First-principles data

SiH3 adsorbed on Si-terminated NbSi2(10-12) precovered with 16.9 Nb per nm², supercell area of 1.53 nm²
functional: rev-vdW-DF2
remark: the surface itself rearranges; the layer rearranges into a lower form than its reference; an adsorbed state may be short-lived; the layer is metastable
shortest bond from adsorbate Si to surface Nb: 2.60 Å
shortest bond from adsorbate H to surface Nb: 1.97 Å
longest Si-H bond length within the adsorbate: 1.76 Å